Simulation summary

Task: estimate the SCAN result for a sulfur atom occupying a boron lattice site (S_{B}) (site 2 of 2) in orthorhombic ScNbB4 [Pmmm, no. 47] (substitution level 1/16).
Answer: density of states within about 0.4 eV of the Fermi energy 0.252 states/eV per atom